| crystal | case | functional | remark | result |
|---|---|---|---|---|
| Ta(110)/C49-structured TiSi2(010) | - | r2SCAN+rVV10 | this method failed its lab check | interfacial work of separation 4.28 J/m²; work of adhesion (lesser of the work of separation and twice the metal surface energy) 4.28 J/m²; contact angle 60 deg |
| nitrogen occupying the arsenic site at the boundary between the Al0.25Ga0.75As layer and the underlying GaAs(001) | 1.56·10¹⁴ at./cm² | r2SCAN | - | energy difference ΔE (As site in the bulk-like region of GaAs minus main interfacial site) 0.34 eV; relative energy when substituting for As in the 8th GaAs atomic layer (main interface site = 0) 0.34 eV; energy difference ΔE when replacing As in the fourth GaAs atomic layer, measured from the main interface site 0.34 eV; energy change on moving the impurity from the main interface site to the As site in the second atomic layer of GaAs 0.35 eV; relative energy when substituting for As in the first Al0.25Ga0.75As atomic layer (main interface site = 0) 0.00 eV; energy difference ΔE (As site in the bulk-like region of Al0.25Ga0.75As minus main interfacial site) 0.01 eV |
| bilayer FeCl3 | - | r2SCAN+rVV10 | this method failed a lab check: normal stiffness | interlayer normal stiffness 46.7 GPa/nm |
| c-BN(110) with a fcc Al(100) overlayer | - | r2SCAN+rVV10 | this method failed a lab check: work of separation | interfacial work of separation 1.27 J/m² |
| Ru3Co/a-HfO2 | - | r2SCAN | a learned potential made the glass; this method failed a lab check: effective work function on HfO₂ | WF_eff 4.455 eV |
| I41md NbP(103) on R-3 MgTiO3(10-14) | - | r2SCAN+rVV10 with HSE06 band edges | this method failed a lab check: a barrier's change between two metals on one substrate | n-type Schottky barrier 1.02 eV; p-type Schottky barrier 4.24 eV |
| Ge/Al0.625Ga0.375As on Ge(110) | - | HSE06 with spin–orbit coupling | - | VBM of Ge relative to Al0.625Ga0.375As 0.996 eV; calculated Eg(Ge) 0.716 eV; calculated Eg(Al0.625Ga0.375As) 1.950 eV |
| ZrZn on Ge(001) | - | r2SCAN | - | specific interfacial energy 0.10 J/m² |